Calculated properties

r²SCAN run on NiAl (space group Pm-3m), under a constant hydrostatic tension of 2 GPa, in tension along [111], other stresses relaxed, stress and strain counted from the hydrostatic state (remark: past the first instability in r2SCAN) finished: minimum eigenvalue of the acoustic tensor at 12.5% tensile strain = 16.3 GPa, minimum eigenvalue of the acoustic tensor at 15% tensile strain = 12.5 GPa, minimum eigenvalue of the acoustic tensor at 17.5% tensile strain = 9.0 GPa
r²SCAN+rVV10 run on C (space group P63/mmc), graphitic phase, under uniaxial tensile stress along [10-10] finished: minimum eigenvalue of the acoustic tensor at 15% tensile strain = 3.3 GPa
r²SCAN run on WSi2 (space group I4/mmm), C11b-type structure, fully relaxed shear deformation in the (001)[100] system (remark: past the first instability in r2SCAN) finished: stiffness of the softest long-wavelength acoustic mode at a shear strain of 24.5% = 5.6 GPa
r²SCAN run on GaN (space group P63mc), wurtzite phase, sheared on the (0001) plane in the [1-100] direction under 8 GPa constant confining pressure, remaining stresses relaxed, stress and strain measured from the hydrostatically compressed state finished: stiffness of the softest long-wavelength acoustic mode at a shear strain of 31.5% = 10.9 GPa
r²SCAN run on SiC (space group P63mc), 4H, equibiaxial tensile strain in the (10-10) plane, out-of-plane stress relaxed finished: stiffness of the softest long-wavelength acoustic mode at 10% biaxial strain = 99.8 GPa, stiffness of the softest long-wavelength acoustic mode at 14% biaxial strain = 61.2 GPa
r²SCAN run on Rh (space group Fm-3m), compression ∥ [100], all other σij = 0 finished: minimum Christoffel stiffness over all directions and polarizations (8% strain in compression) = 84.3 GPa, minimum Christoffel stiffness over all directions and polarizations (10% strain in compression) = 51.3 GPa
r²SCAN run on Ru (space group P63/mmc), hydrostatic tensile loading finished: stiffness of the softest long-wavelength acoustic mode at 6% mean linear strain = 109.0 GPa, stiffness of the softest long-wavelength acoustic mode at 8% mean linear strain = 85.8 GPa
r²SCAN run on Cu (space group Fm-3m), tensile axis ∥ [100], all other σij = 0 finished: minimum eigenvalue of the acoustic tensor at 5% tensile strain = 11.4 GPa, minimum eigenvalue of the acoustic tensor at 7.5% tensile strain = 4.4 GPa
r²SCAN run on MoSi2 (space group I4/mmm), C11b structure, in compression along [100], other stresses relaxed (remark: past the first instability in r2SCAN) finished: minimum Christoffel stiffness over all directions and polarizations (12% strain in compression) = 101.3 GPa, minimum Christoffel stiffness over all directions and polarizations (14% strain in compression) = 67.5 GPa
r²SCAN run on AlN (space group P63mc), wurtzite phase, sheared on the (0001) plane in the [1-100] direction under 8 GPa constant confining pressure, remaining stresses relaxed, stress and strain measured from the hydrostatically compressed state finished: stiffness of the softest long-wavelength acoustic mode at a shear strain of 24.5% = 17.6 GPa
r²SCAN run on Ta (space group Im-3m), under (001)[100] shear, all other stress components relaxed finished: stiffness of the softest long-wavelength acoustic mode at a shear strain of 21% = 9.3 GPa
r²SCAN run on CaF2 (space group Fm-3m), CaF2-type, under uniaxial tensile stress along [100] finished: minimum eigenvalue of the acoustic tensor at 10% tensile strain = 19.0 GPa
r²SCAN run on GeTe (space group R3m), polar rhombohedral structure, in tension along [10-10], other stresses relaxed finished: minimum eigenvalue of the acoustic tensor at 2.1% tensile strain = 4.9 GPa
r²SCAN run on Nb (space group Im-3m), in shear on (123) along [11-1], other stresses relaxed (remark: the structure may change to another form before the highest stress) finished: stiffness of the softest long-wavelength acoustic mode at a shear strain of 24.5% = 4.0 GPa
r²SCAN run on Al (space group Fm-3m), uniaxial tension along [111] superimposed on a constant hydrostatic pressure of 8 GPa, other stress components relaxed, stress and strain relative to the hydrostatic state finished: minimum eigenvalue of the acoustic tensor at 15% tensile strain = 10.6 GPa, minimum eigenvalue of the acoustic tensor at 17.5% tensile strain = 4.2 GPa
r²SCAN run on Si3N4 (space group P63/m), β-Si3N4 prototype, stretched along [10-10] with all other strains free to relax finished: minimum eigenvalue of the acoustic tensor at 20% tensile strain = 57.1 GPa
r²SCAN run on InP (space group F-43m), compression ∥ [100], all other σij = 0 finished: minimum Christoffel stiffness over all directions and polarizations (24% strain in compression) = 5.2 GPa
r²SCAN run on CoSi2 (space group Fm-3m), fluorite-type structure, under a constant hydrostatic pressure of 8 GPa, in tension along [111], other stresses relaxed, stress and strain counted from the hydrostatic state (remark: the structure may change to another form before the highest stress; past the first instability in r2SCAN) finished: minimum eigenvalue of the acoustic tensor at 25% tensile strain = 27.7 GPa, minimum eigenvalue of the acoustic tensor at 30% tensile strain = 25.1 GPa
r²SCAN run on HfN (space group Fm-3m), in shear on (001) along [110], other stresses relaxed finished: stiffness of the softest long-wavelength acoustic mode at a shear strain of 24.5% = 38.6 GPa
r²SCAN run on SiO2 (space group P3121), low-quartz structure, compression ∥ [0001], zero lateral and shear stresses finished: minimum Christoffel stiffness over all directions and polarizations (10% strain in compression) = 8.4 GPa, minimum Christoffel stiffness over all directions and polarizations (12% strain in compression) = 0.2 GPa
r²SCAN run on Ir (space group Fm-3m), uniaxial tension along [100] superimposed on a constant hydrostatic pressure of 8 GPa, other stress components relaxed, stress and strain relative to the hydrostatic state finished: minimum eigenvalue of the acoustic tensor at 7.5% tensile strain = 160.1 GPa, minimum eigenvalue of the acoustic tensor at 10% tensile strain = 141.7 GPa
r²SCAN run on NiSi (space group Pnma), MnP prototype, lattice parameters b < a < c, [100] compression with the remaining stresses relaxed to zero finished: minimum Christoffel stiffness over all directions and polarizations (12% strain in compression) = 39.4 GPa
r²SCAN run on RuAl (space group Pm-3m), under a constant hydrostatic pressure of 4 GPa, in tension along [111], other stresses relaxed, stress and strain counted from the hydrostatic state (remark: run without spin, though a magnetic state lies lower at the highest stress) finished: minimum eigenvalue of the acoustic tensor at 10% tensile strain = 60.1 GPa, minimum eigenvalue of the acoustic tensor at 12.5% tensile strain = 43.7 GPa
r²SCAN run on Mo (space group Im-3m), compression ∥ [110], all other σij = 0 finished: minimum Christoffel stiffness over all directions and polarizations (11% strain in compression) = 35.4 GPa
r²SCAN run on LiNbO3 (space group R3c), LiNbO3 structure, under uniaxial tensile stress along [10-11] (remark: the structure may change to another form before the highest stress; past the first instability in r2SCAN) finished: minimum eigenvalue of the acoustic tensor at 10% tensile strain = -10.3 GPa, minimum eigenvalue of the acoustic tensor at 17.5% tensile strain = -19.1 GPa
r²SCAN run on LiTaO3 (space group R3c), LiNbO3-type phase, uniaxially strained normal to (0001), no Poisson relaxation finished: minimum eigenvalue of the acoustic tensor at 6% tensile strain = 52.1 GPa, minimum eigenvalue of the acoustic tensor at 9% tensile strain = 21.8 GPa
r²SCAN run on Al3Sc (space group Pm-3m), L12 structure, in tension along [111], other stresses relaxed finished: minimum eigenvalue of the acoustic tensor at 15% tensile strain = 13.2 GPa
r²SCAN run on TiN (space group Fm-3m), uniaxial deformation normal to the (100) planes, Poisson effect suppressed (remark: past the first instability in r2SCAN) finished: minimum eigenvalue of the acoustic tensor at 9% tensile strain = 99.1 GPa, minimum eigenvalue of the acoustic tensor at 12% tensile strain = 44.2 GPa
r²SCAN run on CdTe (space group F-43m), in tension along [110], other stresses relaxed finished: minimum eigenvalue of the acoustic tensor at 20% tensile strain = 1.3 GPa
r²SCAN run on W (space group Im-3m), compression ∥ [100], all other σij = 0 finished: minimum Christoffel stiffness over all directions and polarizations (10% strain in compression) = 39.8 GPa
r²SCAN run on Ga2O3 (space group C2/m), β-gallia-type structure, axes b < c < a, β = 104°, in compression along [010], other stresses relaxed (remark: past the first instability in r2SCAN) finished: minimum Christoffel stiffness over all directions and polarizations (12% strain in compression) = -6.7 GPa, minimum Christoffel stiffness over all directions and polarizations (20% strain in compression) = -81.1 GPa, minimum Christoffel stiffness over all directions and polarizations (30% strain in compression) = -239.4 GPa
r²SCAN run on InAs (space group F-43m), tensile axis ∥ [100], all other σij = 0 finished: minimum eigenvalue of the acoustic tensor at 30% tensile strain = 1.3 GPa